First-principles data

We ran r2SCAN+rVV10 on SiH2(NHtBu)2 adsorbed on amorphous SiO2 with 4.1 OH per nm² (coverage 0.69 per nm², intact) (remark: one small patch, and a learned potential made the glass; the surface is metastable, as it has a lower form) and found that its distortion energy of the surface on adsorption is 0.16 eV, its adsorbate preparation energy is 0.15 eV, its interaction energy of the deformed adsorbate and surface is -1.53 eV and its dispersion component of the adsorption energy from the nonlocal correlation functional is -0.63 eV.

We ran r2SCAN+rVV10 on benzene adsorbed on fluorinated monoclinic HfO2(-111), with 18.3 F per nm² (molecular adsorption, coverage 0.76 nm⁻²) (remark: the surface is metastable, as it has a lower form) and found that its distortion energy of the surface on adsorption is 0.04 eV, its adsorbate preparation energy is 0.00 eV, its interaction energy of the deformed adsorbate and surface is -0.61 eV and its dispersion component of the adsorption energy from the nonlocal correlation functional is -0.36 eV.